DFT results

vdW-DF3-opt2 predicts that Ca₃NF₃ (space group #221) has a calculated band gap of 1.94 eV.
HSE06 gives HgSb₂Se₂Cl₂ (space group #12) (+2.4% (001) biaxial strain, out-of-plane dimension fixed) a calculated band gap of 1.46 eV.
AM05 predicts that CrNi₅ (space group #123) has a calculated band gap of 0.00 eV.
HSE06 predicts that Mo2TaNbC4 (space group Pmm2) has a calculated band gap of 0.00 eV.
DD-r2SCANH gives Li₂Mg₂SbAs (space group #99) a calculated band gap of 1.62 eV.
HSE06 gives YSc₂In₃TeS₅ (space group #8) a calculated band gap of 1.96 eV.
LDA predicts that Ag₇Sn (space group #225) ((111) biaxial strain, ε = +1%) has a calculated band gap of 0.00 eV.
r2SCAN gives trititanium tetranitride (space group #220) (in the Zr₃N₄ lattice) a calculated band gap of 0.53 eV. Experiment gives unstrained Ti3N4 (phase not stated) an optical gap of 0.93 eV.